We ran r²SCAN+D4 on F6InLa [Fm-3m, #225] (under biaxial strain of +2% in the (001) plane) and found that its E(ε) − E(0) is 10.30 meV atom⁻¹ and its direction-averaged in-plane stress σ_ip (positive for tension) is 3.677 GPa.

We ran Tersoff (force field) on hexagonal-diamond Ge [P63/mmc, #194] (-1% uniaxial strain parallel to [1-100]) and found that its E(ε) − E(0) is 1.020 meV atom⁻¹ and its uniaxial stress (tension positive) is -1.443 GPa.

When BSi2As [I-42d] (+0.75% biaxial strain in the (001) plane) is calculated with r2SCAN, the E(ε) − E(0) is 1.347 meV atom⁻¹ and the direction-averaged in-plane stress σ_ip (positive for tension) is 1.739 GPa.

We ran TM on beta-N4Si3 (under biaxial strain of +1.5% in the (0001) plane) and found that its E(ε) − E(0) is 7.882 meV atom⁻¹ and its direction-averaged in-plane stress σ_ip (positive for tension) is 8.235 GPa.

When HfNb5 [C2/m, #12] (ε = -1.5% along [100], all other strain components zero) is calculated with PET-OMat-S (machine-learned potential), the E(ε) − E(0) is 2.636 meV atom⁻¹ and the uniaxial stress (tension positive) is -3.019 GPa.

When Pb4STe3 [C2/m] (+0.75% uniaxial strain along [010]) is calculated with PBEsol, the E(ε) − E(0) is 0.270 meV atom⁻¹ and the uniaxial stress (tension positive) is 0.372 GPa.

When AlB2N3 [P3m1] (-1% biaxial strain in the (11-20) plane) is calculated with r2SCAN, the E(ε) − E(0) is 3.642 meV atom⁻¹ and the direction-averaged in-plane stress σ_ip (positive for tension) is -7.574 GPa.

We ran r2SCAN on Cd2HgMg2Te5 [Imm2, #44] ((100) in-plane biaxial strain of +1.6%, no out-of-plane cell relaxation) and found that its E(ε) − E(0) is 4.778 meV atom⁻¹ and its direction-averaged in-plane stress σ_ip (positive for tension) is 1.328 GPa.

We ran r2SCAN on H6Na2Pd [Fm-3m, #225] (ε = +3% along [001], all other strain components zero) and found that its E(ε) − E(0) is 1.298 meV atom⁻¹ and its uniaxial stress (tension positive) is 1.279 GPa.

We ran mBEEF on In2SnS [I-42d] (+2.25% uniaxial strain along [110]) and found that its E(ε) − E(0) is 2.310 meV atom⁻¹ and its uniaxial stress (tension positive) is 1.077 GPa.

When Al2NP [R3m, #160] ((0001) in-plane biaxial strain of -3.6%, no out-of-plane cell relaxation) is calculated with vdW-DF-C09, the E(ε) − E(0) is 29.82 meV atom⁻¹ and the direction-averaged in-plane stress σ_ip (positive for tension) is -9.553 GPa.

When AlTa4W5 [P4/mmm, #123] (under biaxial strain of -1% in the (001) plane) is calculated with EAM (force field), the E(ε) − E(0) is 3.289 meV atom⁻¹ and the direction-averaged in-plane stress σ_ip (positive for tension) is -3.102 GPa.

We ran LDA on Ag2CdGeSe3Te [Cm, #8] (under biaxial strain of +0.8% in the (010) plane) and found that its E(ε) − E(0) is 0.821 meV atom⁻¹ and its direction-averaged in-plane stress σ_ip (positive for tension) is 0.654 GPa.

We ran Stillinger-Weber (force field) on Cd4HgSTe4 [R3m, #160] (under biaxial strain of +0.8% in the (0001) plane) and found that its E(ε) − E(0) is 1.098 meV atom⁻¹ and its direction-averaged in-plane stress σ_ip (positive for tension) is 0.681 GPa.

When Cl6CsSb [R-3, #148] ((0001) in-plane biaxial strain of +2.4%, no out-of-plane cell relaxation) is calculated with r2SCAN, the E(ε) − E(0) is 2.043 meV atom⁻¹ and the direction-averaged in-plane stress σ_ip (positive for tension) is 0.398 GPa.

When LiNiScSi [F-43m, #216] (under biaxial strain of +2.4% in the (001) plane) is calculated with rev-vdW-DF2, the E(ε) − E(0) is 9.078 meV atom⁻¹ and the direction-averaged in-plane stress σ_ip (positive for tension) is 4.540 GPa.

We ran MACE-MPA-0 (machine-learned potential) on CuAl2-type CuIn2 (under +1.5% shear between [001] and [100]) and found that its E(ε) − E(0) is 0.175 meV atom⁻¹ and its stress in shear is 0.184 GPa.

When ordered V5In0.5Ga0.5 [C2/m, #12] (under biaxial strain of +2% in the (100) plane) is calculated with PET-OMAD-S (machine-learned potential), the E(ε) − E(0) is 7.761 meV atom⁻¹ and the direction-averaged in-plane stress σ_ip (positive for tension) is 4.475 GPa.

We ran HSE06 on ordered Hg0.75Zn0.25Se [R3m, #160] (under biaxial strain of +1% in the (11-20) plane) and found that its E(ε) − E(0) is 1.570 meV atom⁻¹ and its direction-averaged in-plane stress σ_ip (positive for tension) is 0.888 GPa.

We ran WC on PTa [I41md, #109] (ε = -2.4% along [110], all other strain components zero) and found that its E(ε) − E(0) is 14.26 meV atom⁻¹ and its uniaxial stress (tension positive) is -12.60 GPa.

We ran PBEsol on InN4ScY2 [P4mm, #99] (under biaxial strain of -2% in the (001) plane) and found that its E(ε) − E(0) is 11.01 meV atom⁻¹ and its direction-averaged in-plane stress σ_ip (positive for tension) is -6.548 GPa.

We ran PBEsol on As4Ga2In5Sb3 [R3m, #160] (-3.6% uniaxial strain parallel to [0001]) and found that its E(ε) − E(0) is 9.999 meV atom⁻¹ and its uniaxial stress (tension positive) is -2.990 GPa.

When AlMg2NaS4 [I-42m, #121] ((100) in-plane biaxial strain of +2.4%, no out-of-plane cell relaxation) is calculated with PBEsol, the E(ε) − E(0) is 8.190 meV atom⁻¹ and the direction-averaged in-plane stress σ_ip (positive for tension) is 2.321 GPa.

We ran r²SCAN+SOC on O3PbTi [P21/m, #11] (under biaxial strain of +3% in the (100) plane) and found that its E(ε) − E(0) is 8.504 meV atom⁻¹ and its direction-averaged in-plane stress σ_ip (positive for tension) is 2.910 GPa.

We ran r2SCAN on GeInTe2 [R-3m, #166] (under biaxial strain of -1.5% in the (0001) plane) (remark: doubtful) and found that its E(ε) − E(0) is 2.864 meV atom⁻¹.

We ran r²SCAN+D3(BJ) on AlBPSb [P3m1, #156] ((0001) in-plane biaxial strain of +2%, no out-of-plane cell relaxation) and found that its E(ε) − E(0) is 10.58 meV atom⁻¹ and its direction-averaged in-plane stress σ_ip (positive for tension) is 4.416 GPa.

We ran PBEsol on Ca2O8Sn3 [C2/m, #12] (+2% uniaxial strain parallel to [010]) and found that its E(ε) − E(0) is 2.823 meV atom⁻¹ and its uniaxial stress (tension positive) is 3.249 GPa.

When AgH6Rb2Rh [P-3m1, #164] (under biaxial strain of -3% in the (0001) plane) is calculated with r2SCAN, the E(ε) − E(0) is 4.626 meV atom⁻¹ and the direction-averaged in-plane stress σ_ip (positive for tension) is -1.622 GPa.

When CdO [I4/m, #87] (+1.2% uniaxial strain parallel to [100]) is calculated with PBEsol, the E(ε) − E(0) is 0.393 meV atom⁻¹ and the uniaxial stress (tension positive) is 0.572 GPa.

When Au3NbTe4 [P-43m, #215] ((110) in-plane biaxial strain of -3%, no out-of-plane cell relaxation) is calculated with r2SCAN, the E(ε) − E(0) is 13.78 meV atom⁻¹ and the direction-averaged in-plane stress σ_ip (positive for tension) is -2.526 GPa.

When As4Ca3Cd2Cu2 [P-3m1, #164] ((11-20) in-plane biaxial strain of -2.25%, no out-of-plane cell relaxation) is calculated with r2SCAN, the E(ε) − E(0) is 10.65 meV atom⁻¹ and the direction-averaged in-plane stress σ_ip (positive for tension) is -3.680 GPa.

We ran r2SCAN on alpha-O5V2 (under biaxial strain of +1.5% in the (100) plane) and found that its E(ε) − E(0) is 1.920 meV atom⁻¹ and its direction-averaged in-plane stress σ_ip (positive for tension) is 1.535 GPa.